Within r2SCAN+rVV10 on rev-vdW-DF2 geometries, an ordered monolayer of the alcohol C10H5F17O (R-OH → RO* + H*, R = 1H,1H,2H,2H-perfluorodecyl, H* on a surface anion) on bare monoclinic HfO2(-111) substrate (areal density 2.29 nm⁻², 1-molecule supercell) (remark: not checked against measurements) is found to have an average reaction energy per adsorbate (uncoated surface and gas as reference, negative = favourable) of -2.65 eV. the loss of one H atom from adsorbed CH3OH to the Rh(211) surface, leaving CH3O* and H* was studied in optB88-vdW//rev-vdW-DF2 (remark: not checked against measurements), where its reaction energy with each species adsorbed separately equals -0.51 eV. The reaction PH3(g) → PH2* + H* (dissociative adsorption) at two neighbouring atoms of a step's edge (bare Si and bare Si) on stepped (000-1) surface of 4H-SiC (bilayer step height), all other surface sites capped by H (2.62 nm² supercell) was studied in transition-state theory on r2SCAN+rVV10 (remark: this method missed its lab check on barriers; a barrierless path may exist; a spin crossing wasn't calculated; a structure isn't fully relaxed; its electronic state is in doubt), where its log10 of the number of barrier crossings per second per free site from the gas at 1 Torr, 1100 °C equals 3.5, its log10 of the number of barrier crossings per second per free site from the gas at 1 Torr, 1350 °C equals 3.4 and its log10 of the number of barrier crossings per second per free site from the gas at 1 Torr, 1600 °C equals 3.4. Within DFT-HSE06, Yb-doped polar orthorhombic HfO2 (Pca2₁) with Yb on 18.8% of cation sites and charge-compensating vacancies on 4.69% of O sites (zero stress, single Hf26Yb6O61 SQS, single domain, axis 1 ∥ long axis, axis 3 ∥ P (fluorite reference)) (remark: not checked against measurements; the polar phase is strongly distorted; a more distorted form of the stress-free polar phase is lower) is found to have an elastic stiffness C44 of 66 GPa, an elastic stiffness C55 of 57 GPa and an elastic stiffness C66 of 86 GPa. the reaction MoH2Cp2* + H* → MoH2(Cp)* + CpH* on Mo(110) was studied in r2SCAN+rVV10//rev-vdW-DF2 (remark: the same calculation in rev-vdW-DF2 missed its lab check; the saddle is only one stage's, and another may be higher; a lower minimum lies just before the saddle; DFT didn't follow the whole path; the top lies below the separated reactants or products), where its ETS − EIS, with the reactants adsorbed separately as the initial state equals -0.38 eV. Within rev-vdW-DF2, Ti5Si4 in P41212, no. 92 is found to have an enthalpy of formation at 298 K (harmonic approximation) of -0.785 eV atom⁻¹. Within PBE0-D3(BJ)/SMD//B3LYP-D4 with no outer waters and a literature proton hydration energy, H⁺ release on reaction of aqueous [TiO(OH)3]⁻ with H2O to form [TiO(OH)4]²⁻ (remark: the same calculation in ωB97M-V/SMD missed its lab check; the method's mean absolute error on like measurements is 4.1 log units) is found to have a pK_a at 25 °C of 21.7. The reaction Si-H* + SiMe3(NMe2) → Si-SiMe3* + HNMe2 (SiMe3(NMe2) = (dimethylamino)trimethylsilane) on α-cristobalite SiO2(101) surface with 4.9 Si-H groups per nm² (surface cell area 1.63 nm²) was studied in HSE06-D3(BJ)//r2SCAN+rVV10 (remark: not checked against measurements), where its ΔE_rxn (separated reactants → adsorbed products) equals 0.06 eV, its energy of the separated products relative to the separated reactants equals 0.28 eV and its by-product desorption energy equals 0.22 eV. Within DFT-r2SCAN, an In atom (with a share of the trapped electrons; neighbours O at 2.16, 2.26 and 2.43 Å; nearest metal Zn at 2.92 Å; 3.52 Å from the defect) at interstitial H (charge -1; as a hydroxyl; nearest metals Ga at 2.4 Å, In at 2.7 Å, Ga at 2.7 Å, In at 2.9 Å and Ga at 3.2 Å) in melt-quenched amorphous InGaZnO4 (quench rate 3 K/ps) (remark: a learned potential made the glass; it may ionize in a larger cell; metals trap two of the electrons, and in HSE06 such forms are almost never as stable as charge +1) is found to have a defect-induced increase in the s-electron population of the atom's sphere of 0.30. Within PBE0-D3(BJ)//ωB97X-D3(BJ), gaseous Fe(CO)3 (name: tricarbonyliron) (remark: not checked against measurements; the double hybrid and the other functionals disagree) is found to have a vertical electron affinity EA_v of 1.06 eV. Within RPBE, TiNiSi-type ScRuSi (remark: not checked against measurements) is found to have a Fermi surface area (both spin channels included) of 22.2 Å⁻², a ⟨vF⟩ of 2.72 ×10⁵ m/s and a density of states at the Fermi level of 0.936 states/(eV atom). rock salt AlN with Mg on 12.5% of the cation sites and Si on 12.5% of the cation sites (stress-free, one quasi-random Al36Mg6Si6N48 cell) was studied in DFT-r2SCAN (remark: not checked against measurements), where its lattice parameter a equals 4.049 Å. the gas-phase ion-pair formation e⁻ + ZrPhCl3 → ZrPhCl2⁺ (rearranged) + Cl⁻ + e⁻ was studied in ωB97M-V//ωB97X-D3(BJ) (remark: not checked against measurements), where its thermodynamic threshold energy at 0 K equals 8.18 eV. Within r2SCAN+rVV10, a SnSe2 bilayer with antiparallel layers shifting laterally from AbC AcB to AbC BaC stacking order (registry given bottom first, anions in caps) (remark: not checked against measurements) is found to have a shear-type domain boundary energy (Frenkel-Kontorova) of 0.749 eV/nm, a tensile-type domain boundary energy (Frenkel-Kontorova) of 1.218 eV/nm and a tensile domain wall width (Frenkel-Kontorova model) of 5.86 nm. Within transition-state theory on r2SCAN+rVV10, MoCl5 adsorbed on a full inhibitor layer of acetic acid (bound by AcOH + OH* → C2H3O2* + H2O; 3.9 per nm²), less one molecule per cell, on OH-terminated amorphous Ta2O5 (4.7 OH nm⁻²) (surface cell area 1.27 nm²) (remark: not checked against measurements; one patch of a glass that a learned potential made; the slab has a lower form; with estimated vibrations) is found to have an activation energy for molecular desorption from the Arrhenius equation at 400 °C of 1.73 eV, a lg(A/s⁻¹) for desorption of the undissociated molecule, T = 400 °C of 17.3, a log10 of the rate constant for non-dissociative desorption in s⁻¹ at 250 °C of 0.6, a log10 of the rate constant for non-dissociative desorption in s⁻¹ at 400 °C of 4.3 and a log10 of the rate constant for non-dissociative desorption in s⁻¹ at 550 °C of 6.7. An O atom (bonded to 3 In; to 3 In and 1 Ga without the defect; 2.98 Å from the defect) at an O vacancy holding two H (charge +2; as one H on metal and a hydroxyl; the missing O was bonded to 1 In and 2 Ga; nearest metals Ga at 1.8 Å, In at 2.1 Å, Ga at 2.2 Å, In at 3.3 Å and Ga at 3.6 Å) in amorphous indium gallium oxide with an atomic In:Ga ratio of 1:2 was studied in DFT-r2SCAN (remark: such values missed their lab check; a learned potential made the glass; the structure isn't a minimum in HSE06), where its ¹⁷O NMR quadrupolar coupling parameter C_Q equals -2.39 MHz and its electric field gradient asymmetry parameter equals 0.47. the gas-phase reaction RuO4 + SiF(OSiH3)3 → RuO3(OSi(OSiH3)3)F (second reactant: a molecular model of a fluoride; surface modeled: silica) was studied in transition-state theory with Eckart tunneling on PBE0-D3(BJ)//ωB97X-D3(BJ) (remark: not checked against measurements; a lower saddle may exist), where its log10 of the high-pressure-limit rate constant (cm³ molecule⁻¹ s⁻¹) at 100 °C equals -34.8, its log10 of the high-pressure-limit rate constant (cm³ molecule⁻¹ s⁻¹) at 200 °C equals -30.6, its log10 of the high-pressure-limit rate constant (cm³ molecule⁻¹ s⁻¹) at 300 °C equals -27.9 and its log10 of the high-pressure-limit rate constant (cm³ molecule⁻¹ s⁻¹) at 400 °C equals -25.9. Within PBEsol on HSE06 geometries, C substituting for O adjacent to a vacant O site (C_O–Va_O) in monoclinic ZrO2 in P21/c, no. 14 (charge +1, spin 1/2, on the O site with 4 Zr at a mean 2.21 Å and the O site with 3 Zr at a mean 2.09 Å, about C1 symmetry, nucleus: O with 4 Zr at 2.16 to 2.27 Å, 2.62 Å from the atom with the most spin) (remark: this charge is never the stable one; the sign means little, as η is near 1) is found to have a quadrupolar coupling constant χ of oxygen-17 of 0.93 MHz. A Zn atom (with a share of the trapped electrons; neighbours O at 1.88 and 2.03 Å; H at 1.76 Å; nearest metal In at 2.68 Å; 1.47 Å from the defect) at an O vacancy holding one H (charge -1; as H on metal; the missing O was bonded to 2 In and 2 Zn; nearest metals Zn at 1.5 Å, In at 2.1 Å, In at 2.2 Å, Zn at 2.4 Å and In at 3.4 Å) in amorphous InGaZnO_x (In/Ga/Zn molar ratio 2/1/1) was studied in HSE06 on r2SCAN geometries (remark: such values missed their lab check; a learned potential made the glass; it may ionize in a larger cell; metals trap two of the electrons, and in HSE06 such forms are almost never as stable as charge +1), where its ⁶⁷Zn NMR quadrupolar coupling parameter C_Q equals -17.8 MHz and its electric field gradient asymmetry parameter equals 0.76. Within rev-vdW-DF2, the loss of one Cl atom from adsorbed SiHCl to the Co(0001) surface, leaving SiH* and Cl* is found to have a Si–Cl distance in the transition state, breaking bond of 2.44 Å, a modulus of the imaginary harmonic frequency of the transition structure on a rigid slab of 91 cm⁻¹, a Bader charge on the adsorbate in the transition state (net) of -0.01 e and a ZPE(TS) − ZPE(reactant state) of -0.01 eV. A gain peak (mostly the umbrella of CH3 bonded to Si) in the infrared difference spectrum (after less before, reacting groups only, field normal to the surface, 20 cm-1 line width) of the step Si-H* + SiMe3(NMe2) → Si-SiMe3* + HNMe2 on H-terminated Si0.5Ge0.5(100)-(2×1) (one H per dimer atom) (1.2 nm² surface cell) was studied in r2SCAN+rVV10 (remark: one random arrangement of the alloy; the product may have lower forms), where its harmonic frequency equals 1262 cm⁻¹. the gas-phase reaction Si(OCH3)3(CH2CH2CH3) + Si(OH)(NH2)3 → Si(NH2)3(OSi(OCH3)2(CH2CH2CH3)) + CH3OH (second reactant: a molecular model of a silanol on nitride; surface modeled: silicon nitride) was studied in PBE0-D3(BJ)//ωB97X-D3(BJ) (remark: not checked against measurements), where its ΔrH(298 K) equals -29.1 kJ/mol. A surface O atom (bonded to 2 Zn, and to Mo of the adsorbate; 1.7 Å below the adsorbate-free surface's top heavy atom) beside reacted MoO2Cl2 (split into ClMoO2 (on F, O and Zn) and Cl (on Zn)) on fluorinated wurtzite ZnO(10-10), with 11.9 F per nm² (coverage 0.75 per nm²) was studied in r2SCAN+rVV10 (remark: the surface is metastable, as it has a lower form; other products may be lower), where its O-Zn bond distance equals 1.99 Å and its bond length between surface O and adsorbate Mo equals 1.90 Å. Within rev-vdW-DF2 on r2SCAN+rVV10 geometries, one HCl molecule in H-free a-SiO_xC_y with 9 at.% C (cell composition Si42C10O64) (bottleneck of one cell, ring = 7 Si + 7 O, d(bottleneck center–nearest atom) = 2.33 Å in the unperturbed host, guest–host d_min = 2.19 Å for H···O) (remark: not checked against measurements; the glass is a bond-switching model; for the intact gas, which may also react with the glass) is found to have an activation energy for permeation, from the gas phase to the top of the easiest path through the glass of 1.17 eV and an Ea for diffusion (highest transition state on the easiest route through the glass vs. the most stable site) of 1.60 eV. Within r2SCAN+rVV10, the reaction Ge2H6(g) → Ge2H5* + H* (dissociative adsorption) at neighbouring atoms of two dimers in one row (bare Si and bare Si) on otherwise H-covered Si(001)-2×1 (2.36 nm² cell) is found to have a ΔE_ZPE of adsorption, prior to reaction of 0.01 eV and a difference in zero-point energy between the product and the separated reactants (product minus reactants) of 0.04 eV. Within LAK on r2SCAN geometries, an In atom (bonded to 5 O at 2.07 to 2.20 Å) in amorphous indium zinc oxide with an atomic In:Zn ratio of 1:3 (no defects, quench #1) (remark: such values missed their lab check, which had only other elements; a learned potential made the glass) is found to have a C_Q(¹¹⁵In) of 177 MHz. Within LAK + Boltzmann transport with a constant mean free path, SrPdTl2 in Cmcm (r2SCAN structure, axes a < c < b) (remark: not checked against measurements) is found to have a Δρ⊥/ρ0 (orbital, averaged over three axes, Bλ = 100 T·nm) of 3.1 %, a Δρ⊥/ρ0 (orbital, averaged over three axes, Bλ = 1000 T·nm) of 63 %, a three-axis-averaged longitudinal orbital magnetoresistance at Bλ = 100 T·nm of 1.4 % and a three-axis-averaged longitudinal orbital magnetoresistance at Bλ = 1000 T·nm of 20 %. gaseous ZnMe(NMe2)⁺ (doublet, cation of: (dimethylamido)(methyl)zinc) was studied in ωB97X-D3(BJ) (remark: a structure keeps a stray imaginary mode), where its zero-point energy EZP equals 3.162 eV. Within DFT-PBEsol, Pd diffusion along the Σ5 (310)[001] symmetric tilt grain boundary in fcc Au (remark: the same calculation in r2SCAN missed its lab check; may depend on the cell's width) is found to have an Em(Pd_i) along [001], interstitial or interstitialcy of 0.52 eV and an Em(Pd_i) along [1-30], interstitial or interstitialcy of 0.52 eV. A Ga atom (bonded to 4 O at 1.82 to 1.87 Å) in amorphous In-Ga-Zn oxide (In:Ga:Zn = 2:2:1) (defect-free, quenched sample 7) was studied in HSE06 on r2SCAN geometries (remark: such values missed their lab check; a learned potential made the glass; the sign means little, as η is near 1), where its ⁷¹Ga quadrupole coupling C_Q (eQV_zz/h) equals 10.1 MHz. NH3 adsorbed on a full inhibitor layer of (dimethylamino)trimethylsilane (bound by SiMe3(NMe2) → SiC5H14N* + ½ H2; 2.0 per nm²) on clean W(110) (1.48 nm² surface unit cell, gas-phase pressure of 10 Pa) was studied in transition-state theory on rev-vdW-DF2//r2SCAN+rVV10 (remark: r2SCAN+rVV10 missed its lab check on layers' densities and losses; includes a rearrangement of the surface), where its log10 θeq of the intact molecule at 250 °C, neglecting reactions equals -9.5. gaseous CH3C(O)CHC(CH3)NCH2 was studied in ωB97M-V//ωB97X-D3(BJ) (remark: not checked against measurements), where its EA_adiab equals 0.75 eV.